First-principles data

When NaLi3Se2 (P-4m2) (on the lattice of NaLi3Te2) is calculated with HSEsol, the calculated E_g (direct) is 2.989 eV.

We ran r2SCAN meta-GGA on InY2Ag (P4/mmm, no. 123) and found that its calculated density is 6.589 g/cc, its ⟨d_NN⟩ is 3.175 Å, its lattice parameter a is 3.635 Å, its length of lattice vector c is 7.638 Å and its average distance from the In site to its 14 nearest neighbors is 3.447 Å.